Computed values

Formula; Symmetry; Case; Method; Remark; Electron effective mass [m_e]
rhombohedral ordered In₀.₈Al₀.₂P; #160; uniaxial strain ε = -2% along [0001]; r2SCAN+rVV10; -; 0.11
tetragonal iron trigallide; #136; +1.5% isotropic strain within the (001) plane; DFT (PBE); -; 1.15
LiCH3O3; Pna21; -0.5% biaxial strain in the (001) plane; PBEsol+D3; -; 2.89
cubic perovskite cesium tin tribromide; -; uniaxial strain ∥ [110]: +2%, transverse dimensions constant; WC; -; 0.14
BaCaTi2O6; P4mm; +2% uniaxial strain along [110], other dimensions held; DFT (PBE); doubtful; 0.74
monoclinic Ta₂LuAlO₈; #3; -; r2SCAN meta-GGA; -; 2.45
tetragonal TaZrGaO₆; #102; P = 7.5 GPa; DFT (PBE); -; 0.88
hexagonal GaInBi₂O₆; #187; -; DFT (PBE); -; 0.41